Computed values

r2SCAN run on Dy3WO9B (P6_3), at 600 kelvin finished: κ_L,a = 1.5 W m⁻¹ K⁻¹, κ_ph ∥ b = 1.5 W m⁻¹ K⁻¹, κ_L,c = 2.0 W m⁻¹ K⁻¹
r2SCAN run on Na6PbO5 (I4mm) (remark: signs depend on the cell's orientation) finished: Pockels coefficient r33 = -3.79 pm/V, Pockels coefficient r13 = -0.25 pm/V, Pockels coefficient r51 = -0.16 pm/V
r2SCAN run on Cd2Cu2Ba2S5 (C2/m), at 300 kelvin finished: grain-interior phonon thermal conductivity parallel to a at 100 nm grain size = 0.84 W m⁻¹ K⁻¹, lattice thermal conductivity κ_L of an individual 100 nm crystallite along the b axis = 2.2 W m⁻¹ K⁻¹, intragranular κ_lat along the c axis (grain size 100 nm) = 0.76 W m⁻¹ K⁻¹
r2SCAN run on MgBaO2 (P3_121), at 300 kelvin finished: frequency at 50% cumulative lattice thermal conductivity = 45 cm-1, frequency at 90% cumulative lattice thermal conductivity = 236 cm-1
HSE06+SOC run on In4IrSr (Pmma), n-type conduction finished: Seebeck coefficient (1e+18 cm⁻³ doping, 300 K) = 1 μV K⁻¹, Seebeck coefficient (1e+19 cm⁻³ doping, 300 K) = 1 μV K⁻¹, Seebeck coefficient (1e+20 cm⁻³ doping, 300 K) = 1 μV K⁻¹, Seebeck coefficient (1e+21 cm⁻³ doping, 300 K) = 3 μV K⁻¹
r2SCAN+rVV10 run on ThCl4 (I4_1/amd) (remark: has imaginary modes) finished: most negative phonon frequency = -14 cm-1, largest phonon frequency in the Brillouin zone = 320 cm-1
r2SCAN run on BaSr2Y6O12 (P-6) finished: F_vib(50 K) = 52 meV atom⁻¹, F_vib(100 K) = 50 meV atom⁻¹, F_vib(200 K) = 39 meV atom⁻¹, F_vib(298 K) = 19 meV atom⁻¹, F_vib(600 K) = -81 meV atom⁻¹, F_vib(1000 K) = -272 meV atom⁻¹
r2SCAN run on TiPdO4 (Cmmm), at 300 kelvin finished: grain-interior phonon thermal conductivity parallel to a at 100 nm grain size = 8.5 W m⁻¹ K⁻¹, lattice thermal conductivity κ_L of an individual 100 nm crystallite along the b axis = 9.1 W m⁻¹ K⁻¹, intragranular κ_lat along the c axis (grain size 100 nm) = 20 W m⁻¹ K⁻¹